DFT results

compound  symmetry  measured  theory  result
LuCuO$_2$  R$\bar{3}$m  -  r²SCAN+U  density ρ 7.74 g cm⁻³; formation energy ΔE$_{cp}$ relative to the most competing phases 24 meV atom⁻¹
tetragonal spinel zinc manganite  -  density = 5.18 g/cm³ (hetaerolite)  r²SCAN+U  density ρ 5.24 g cm⁻³; formation energy ΔE$_{cp}$ relative to the most competing phases -14 meV atom⁻¹
YRuB2  Pnma  superconducting temperature = 7.8 K (LuRuB2 type)  isotropic Eliashberg theory in r²SCAN  superconducting transition temperature from isotropic Eliashberg theory 21.2 K
LiIn$_3$P$_2$S$_2$  P$\bar{4}$m2  -  r2SCAN  calculated smallest direct band-gap energy E$_g$,dir 1.45 eV
2H-AgFeO2  P63/mmc  -  r²SCAN+U with the gap of HSE06, with independent particles  film extinction coefficient at 248 nm 1.60; refractive index n of the film at 248 nm 2.99
ZrTa$_2$N  P4/nmm  -  the Boltzmann equation for a metal (r²SCAN, scaled by Ziman's formula, with PBEsol's spin-orbit correction)  phonon contribution to the resistivity at 77 K from Ziman's formula with the r2SCAN functional and any spin-orbit coupling (SOC) correction 6.03 μΩ cm
lithium scandate  I4$_1$/amd  -  r2SCAN  magnetization M 0.00 μB/atom
Li$_2$BaMnV$_2$O$_8$  P$\bar{3}$  -  r²SCAN+U  thermal-conductivity-weighted median phonon mean free path Λ$_{50}$ at 300 K (Boltzmann transport, r2SCAN with Hubbard U) 22.5 nm; r2SCAN+U BTE 4ph share of heat-carrying phonon scattering at T = 300 K 9.0 %
O3-NaCrO2  R-3m  -  r²SCAN+U  thermal-conductivity-weighted median phonon mean free path Λ$_{50}$ at 300 K (Boltzmann transport, r2SCAN with Hubbard U) 28.0 nm; r2SCAN+U BTE 4ph share of heat-carrying phonon scattering at T = 300 K 8.4 %
CuBeGaSe$_3$(110)  I$\bar{4}$2d  -  r2SCAN  E$_{surf}$ 0.43 J m-2
Ba2PrSbO6  R-3  -  r²SCANh  heat of formation -2.84 eV per atom
RbNaTe(101)  P4/nmm  -  r²SCAN+rVV10  E$_{surf}$ 0.33 J m-2
Tl$_2$SeBr$_2$Cl$_4$(301)  I4/m  -  r2SCAN  E$_{surf}$ 0.09 J m-2
Ca2TiSnSi2O10  P-1  -  r2SCAN  magnetization M 0.00 μB/atom
Ti$_5$CuSb$_3$  P6$_3$/mcm  -  r2SCAN  mean atomic volume 17.5 A^3/atom
Zn$_5$SeS$_4$  I$\bar{4}$  -  r2SCAN  mean atomic volume 20.2 A^3/atom